Calculated properties

SnTl2IBrCl2 [I4mm, No. 107]; r2SCAN+rVV10; exfoliation energy E_exf with the layer frozen at its bulk geometry 166.5 meV/Å²; interlayer d-spacing of the bulk 8.53 Å; shortest interlayer contact 3.41 Å
C6H5AgN2S [P212121]; r2SCAN+rVV10; exfoliation energy E_exf with the layer frozen at its bulk geometry 19.7 meV/Å²; interlayer d-spacing of the bulk 8.75 Å; shortest interlayer contact 2.42 Å
V2CrTe6 [C2/m, No. 12]; r2SCAN+rVV10; exfoliation energy E_exf with the layer frozen at its bulk geometry 28.4 meV/Å²; interlayer d-spacing of the bulk 6.31 Å; shortest interlayer contact 3.70 Å
SnH2F4 [Cc, No. 9]; r2SCAN+rVV10; exfoliation energy E_exf with the layer frozen at its bulk geometry 16.6 meV/Å²; interlayer d-spacing of the bulk 5.10 Å; shortest interlayer contact 2.75 Å
BiTl4F7 [C2/m, No. 12]; r2SCAN+rVV10; exfoliation energy E_exf with the layer frozen at its bulk geometry 42.3 meV/Å²; interlayer d-spacing of the bulk 5.85 Å; shortest interlayer contact 2.81 Å
HfBaBr6 [C2/m, No. 12]; r2SCAN+rVV10; exfoliation energy E_exf with the layer frozen at its bulk geometry 15.0 meV/Å²; interlayer d-spacing of the bulk 5.44 Å; shortest interlayer contact 3.54 Å
C38H24Co2N6O10 [P-1, No. 2]; r2SCAN+rVV10; exfoliation energy E_exf with the layer frozen at its bulk geometry 26.2 meV/Å²; interlayer d-spacing of the bulk 6.79 Å; shortest interlayer contact 1.87 Å